First-principles data

At the PET-MAD-S 1.6 (machine-learned potential) level, InN$_{3}$Sc$_{2}$ (I4/mmm) shows a volume of 12 Å³ per atom.
At the r2SCAN meta-GGA level, AuInNiSn (P3m1) shows a volume of 20 Å³ per atom.